Simulation summary

We ran HSE06 on Sc-site Ga (site 2 of 2) in Sc6As5Te (space group C2/m) (1 in 18) and found that its D(E) averaged from about 0.4 eV below to about 0.4 eV above E_F is 0.188 states/eV per atom.
We ran r2SCAN on Ir2PbGe (space group Pmc21) and found that its mass density is 14.73 g/cm³, its avg. NN distance r_NN is 2.488 angstrom, its a-axis lattice constant is 3.807 angstrom, its unit cell dimension b is 6.926 angstrom, its unit cell dimension c is 5.679 angstrom and its average distance from Ge to its 6 nearest neighbors is 2.673 angstrom.
When a (100)-oriented Ag2CuSn surface (space group Pmmn) (4.6 Å film) is calculated with r2SCAN, the surface energy is 0.75 J/m².
When Cd substituting for In (4-fold site) in MgZnIn4O8 (space group R3m) (12.5% Cd) is calculated with PBEsol, the calculated width of the largest electronic gap close to E_F is 1.376 eV and the calculated E_LUMO − E_HOMO is 0.000 eV.
When a neutral O interstitial defect in MgCd6ZnSe8 (space group I-4m2) (32-atom cell, from the pure elements) is calculated with MACE-MPA-0 (machine-learned potential), the ΔE_f is -0.38 eV.
When B substituting for C in V3AlC2 (space group P63/mmc) (1 in 16) is calculated with r²SCAN+rVV10, the D(E) averaged from about 0.4 eV below to about 0.4 eV above E_F is 0.462 states/eV per atom.
When a neutral As-site vacancy (site 1 of 4) in Ga3Al2PAs4 (space group P1) (30-atom cell) is calculated with r2SCAN (remark: doubtful: the moment doesn't fit the electron count, so bands are partly filled on this k-mesh), the cell spin magnetic moment is 0.833 μ_B and the largest atomic spin magnetic moment is 0.099 μ_B.
When Ba4SiGeO8 (space group Pm) is calculated with HSE06, the mass density is 5.038 g/cm³, the avg. NN distance r_NN is 1.969 angstrom, the a-axis lattice constant is 5.878 angstrom, the unit cell dimension b is 5.830 angstrom, the unit cell dimension c is 7.744 angstrom and the interaxial angle β in the conventional cell is 104.9 deg.
We ran LDA on Pb substituting for As (site 3 of 3) in Ca2TiNi3As4 (space group C222) (1 in 12) (remark: doubtful: the average over energy may be far from the value at the Fermi level itself, and can even change the other way) and found that its D(E) averaged from about 0.4 eV below to about 0.4 eV above E_F is 0.500 states/eV per atom.
When Si-site Se in 1T-silicon ditelluride (11.1% Se) is calculated with r²SCAN+D3(BJ), the D(E) averaged from about 0.4 eV below to about 0.4 eV above E_F is 0.367 states/eV per atom.
We ran r²SCAN+D3(BJ) on a neutral Se vacancy (site 4 of 7) in SnPt3SSe7 (space group P3m1) (36-atom cell) and found that its D(E) averaged from about 0.4 eV below to about 0.4 eV above E_F is 0.193 states/eV per atom.
When Sn-site Ge in calcium orthostannate (space group Pbam) (1 in 8) is calculated with PBEsol, the substitution energy E_sub is 0.26 eV.
When a two-dimensional structure of W2S3Te (space group Cm) (1 layer) is calculated with rVV10 (remark: doubtful), the electron affinity χ is 4.43 eV.
When Pb-site Pt in α-lead dioxide (space group Pbcn) (1 in 8) is calculated with r2SCAN, the substitution energy E_sub is 1.24 eV.
We ran rMS-RPBEl on Zr2TiIr2RhIn3 (space group Amm2) (remark: doubtful: it includes the strain energy of another functional's geometry) and found that its energy of mixing ΔE_mix (reference states: Zr3Ir2RhIn3 and Ti3Ir2RhIn3, both in space group P-62m) is 12.62 meV per atom.
When CuSbS2 (Pnma) is measured, the band gap is 1.5 eV (approximate). When chalcostibite copper antimony disulfide (space group Pnma) is calculated with r²SCANh, the calculated width of the largest electronic gap close to E_F is 1.519 eV and the calculated E_LUMO − E_HOMO is 1.519 eV.